Computed values

At the HSE06 level, rhombohedral Al5In2Sb6As (space group R3m) shows a V/N of 30 Å^3/atom. According to MACE-MPA-0 (machine-learned potential), tetragonal intermetallic Zr5Al3 (space group I4/mcm) (-0.75% uniaxial strain along [001]) has a V/N of 21 Å^3/atom. At the r²SCAN level, In6AlAs6Bi (space group R3m) shows a V/N of 29 Å^3/atom. According to r²SCAN, tetragonal In2BiS (indium bismuth sulfide) (space group P4/mmm) has a V/N of 27 Å^3/atom.